DFT results

Calculations on a single Si adatom on C11b MoSi2(110) with mixed Mo/Si termination (bulk-terminated surface) with PBEsol + transition-state theory with r2SCAN vibrations (remark: the same calculation in r2SCAN missed its lab check on pure metals' adatoms; this ideal face wouldn't be stable in equilibrium) yield a log10[Dd (cm²/s)] along [-110] at T = 300 °C of -8.1.